We ran r2SCAN+U on Cu16Cd7NiO32 in #82 (remark: the magnetic order is undecided) and found that its maximum local magnetic moment is 1.76 Bohr magnetons, its magnetic polarization J is 0.04 T and its FM stabilisation energy against the most favourable competing order is 0.0 meV per magnetic atom. When the (102) facet of In6Te7 in #11 is calculated with r2SCAN+rVV10, the surface energy γ is 0.33 J m⁻². When Cr2ZrO8 in #164 is calculated with r2SCAN+rVV10, the net magnetization is 0.00 μ_B/atom. When the (10-10) facet of LiAgTiF6 in #163 is calculated with r2SCAN+rVV10 (remark: about 0.7 eV more on a face of like energy), the electron affinity Eea calculated with a semilocal XC functional is 3.65 eV and the E_vac − E_VBM (semilocal DFT) is 6.11 eV. We ran r2SCAN+U on BiMnO(AsO4) in P-1 and found that its elastic shear modulus is 31 GPa and its Young's modulus (Y) is 81 GPa. We ran r2SCANh on Ga7AlNb8O32 in #8 and found that its computed bandgap is 4.91 eV. When SrMnGe2O6 in #15 is calculated with r2SCAN+U, the elastic shear modulus is 49 GPa and the Young's modulus (Y) is 126 GPa. We ran r2SCAN+rVV10 on Bi2In4Se9 in #11 and found that its compression modulus is 31 GPa. We ran HSEsol on LiSr4B3N6 in #229 and found that its optical permittivity ε_opt is 3.81, its frequency of the lowest Γ-point optical mode is 43 cm^-1 and its highest zone-centre vibrational frequency including the LO shift is 1765 cm^-1. We ran r2SCAN meta-GGA on Li2MgFeSi5O13 in P-1 and found that its compression modulus is 80 GPa. When Sn3SiO5 in #9 is calculated with the study of doping limits (r2SCAN, against HSE06's band edges), the upper limit of the Fermi level under n-type doping, measured down from the CBM is 0.71 eV and the p-type doping limit relative to the valence band maximum is 0.42 eV. We ran r2SCAN+U on MgSc7Cr8Te8O48 in #2 (remark: the magnetic order is undecided) and found that its net magnetization is 0.15 μ_B/atom. We ran r2SCAN meta-GGA on Fe2Ir3 in #166 and found that its elastic shear modulus is 140 GPa and its Young's modulus (Y) is 359 GPa. When ErNi4P2 in #136 is calculated with r2SCAN meta-GGA, the mean atomic volume is 12.5 Å3/atom. We ran r2SCAN+rVV10 on Sr3Zr2O7 in #139 and found that its mean atomic volume is 14.8 Å3/atom. When ScWN2 in P-1 is calculated with r2SCAN+rVV10, the net magnetization is 0.00 μ_B/atom.